Computed values

Compound & Symmetry & Theory & Result \\
\hline
Na$_{4}$Pu$_{3}$HfS$_{8}$ & R$\bar{3}$m, #166 & r²SCAN & magnetization 0.51 T; spin polarization at E$_{F}$ 100 % \\
VFeB & Cmcm, #63 & r²SCAN & magnetization 0.79 T; spin polarization at E$_{F}$ 15 % \\
Ni$_{14}$PdCu & Amm2, #38 & r²SCAN & magnetization 0.68 T; spin polarization at E$_{F}$ -75 % \\
UNTe & P4/nmm & r²SCAN & magnetization 0.18 T; spin polarization at E$_{F}$ 98 % \\
Ba4In2P & I4/mmm & r²SCAN & magnetization 0.012 T; spin polarization at E$_{F}$ -47 % \\
MnPtAsO$_{6}$ & C2/c, #15 & r²SCAN+U & magnetization 0.50 T; spin polarization at E$_{F}$ 95 % \\
Fe$_{3}$Ni$_{2}$Pd & Cmmm, #65 & r²SCAN & magnetization 1.70 T; spin polarization at E$_{F}$ -51 % \\
Ba$_{2}$LaPtO$_{6}$ & Fm$\bar{3}$m, #225 & r²SCAN & magnetization 0.074 T; spin polarization at E$_{F}$ -99 % \\
EuV(PO$_{4}$)$_{2}$ & C2/m, #12 & r²SCAN+U & magnetization 0.63 T; spin polarization at E$_{F}$ 100 % \\
Rb$_{3}$Gd(PO$_{4}$)$_{2}$ & P$\bar{3}$m1, #164 & r²SCAN & magnetization 0.35 T \\
ScZrCo$_{4}$ & F$\bar{4}$3m, #216 & r²SCAN & magnetization 0.53 T; spin polarization at E$_{F}$ -20 % \\
FeTiRuO$_{6}$ & P$\bar{3}$1c, #163 & r²SCAN+U & magnetization 0.25 T \\
FeCo$_{2}$Ir & Fm$\bar{3}$m, #225 & r²SCAN & magnetization 1.89 T; spin polarization at E$_{F}$ -67 % \\
K2CePuO4 & P2/m & r²SCAN+U & magnetization 0.49 T \\
La$_{4}$SnSbO & Cmcm, #63 & r²SCAN+rVV10 & magnetization 0.12 T; spin polarization at E$_{F}$ 27 % \\
Ra$_{2}$La$_{4}$CuPtO$_{10}$ & Cmmm, #65 & r²SCAN & magnetization 0.041 T \\